Calculated properties

Crystal	Symmetry	experiment	Method	Calculated bandgap energy [eV]
AgAlGeSe4	I-4, tetragonal	AgAlGeSe4 (phase not stated): optical gap 2.02 eV (298 K)	DD-RSH-CAM with spin-orbit coupling	2.76